Gd-doped wurtzite Al0.67Sc0.33N with Gd on 12.5% of cation sites, fully relaxed, single Al26Sc16Gd6N48 SQS, single domain
functional: LDA
remark: not checked against measurements
elastic constant C11: 260 GPa
elastic constant C12: 154 GPa
elastic constant C13: 135 GPa
elastic constant C33: 177 GPa
elastic constant C44: 93 GPa

elementary step CHNH2* → CHNH* + H* on the Si-terminated (210) surface of TiSi (cell with b < c < a)
functional: rev-vdW-DF2
remark: this method missed its lab check
activation barrier from the adsorbed reactant: 1.25 eV